Formula; Space group; System; Method; Remark; Result
CuAlSe2 (copper aluminum diselenide); Pmc21, #26; (010) facet; r2SCAN+rVV10; -; "semilocal ionisation energy 4.91 eV; semilocal electron affinity 3.57 eV"
La25Ti; P63/m, #176; -; DFT (r2SCAN); -; formation energy 0.02 eV per atom
Y2SeS2; Immm, #71; (011) facet; r2SCAN+rVV10; -; surface energy 0.55 J/m²
Ni2Te3Se; P63mc; -; r2SCAN+rVV10; -; "density 7.40 g/cm³; energy above competing phases 26 meV/atom; cohesive energy 3.58 eV/atom; states at Fermi level 0.49 per eV per atom"
Ge3Sb4O12; I-43d, #220; -; DFT (r2SCAN); with most of the surface rearranged; "mean surface energy of the equilibrium shape 0.68 J/m²; share of the equilibrium shape on its main form of face 100 %; flatness of the equilibrium shape 1; elongation of the equilibrium shape 1; sphericity of the equilibrium shape 0.90; formation energy of a 5 nm particle -1.506 eV per atom"
Ba3Ru8O24; P2/m, #10; -; DFT (r2SCAN); -; "shear modulus 28 GPa; Young's modulus 76 GPa"
YNb4Se8; P63/mmc, #194; -; r2SCAN+rVV10; -; volume 22.9 Å³ per atom
NaSr2(SO4)2(OH); P3121, #152; -; DFT (r2SCAN); -; "shear modulus 27 GPa; Young's modulus 69 GPa"
elpasolite Cs2KAlF6; Fm-3m, #225; (111) facet; DFT (r2SCAN); -; surface energy 0.41 J/m²
scheelite-type lutetium arsenate; -; -; DFT (r2SCAN); -; formation energy -2.56 eV per atom
GeSi3As; P-3m1; -; r2SCAN+D4; -; formation energy 0.03 eV per atom
CsV3O6; P21/m, #11; -; DFT (r2SCAN); -; computed least direct gap 0.10 eV
InRh12Sb10Se13; P1, #1; -; r2SCAN+rVV10; -; formation energy -0.61 eV per atom
Cu2BeSiTe4; I-4, #82; (102) facet; DFT (r2SCAN); may be polar; surface energy 0.47 J/m²
Ba3AgCdS3F3; P-4m2, #115; -; DFT (r2SCAN); -; formation energy -2.55 eV per atom
InZr4N4; I4/mmm; -; DFT (r2SCAN); -; "density 6.55 g/cm³; cohesive energy 6.49 eV/atom; states at Fermi level 0.253 per eV per atom"
CrB-type HfAl; Cmcm, #63; elements: metals; DFT (r2SCAN); -; energy of the cheapest swap of two unlike atoms 2.24 eV
Ti6NbV7S26; P-3, #147; (11-21) facet; DFT (r2SCAN); -; surface energy 0.41 J/m²
BiAs3O6; P4332; -; r2SCAN+rVV10; -; bulk modulus 22 GPa
V2W2MoO14; Pmmn, #59; -; r2SCAN+rVV10; -; "density 5.21 g/cm³; energy above competing phases 32 meV/atom; cohesive energy 6.13 eV/atom"
Pt2GaGe; Pmc21, #26; -; DFT (r2SCAN); -; formation energy -0.62 eV per atom
rhombohedral rubidium germanium iodide; R3m, #160; -; r2SCAN+rVV10; -; bulk modulus 14 GPa
Sr7Sn23Sb2O32; P1, #1; (210) facet; DFT (r2SCAN); may be polar; surface energy 0.42 J/m²
Rb2CuNbTe4; C2, #5; -; r2SCAN+rVV10; -; bulk modulus 18 GPa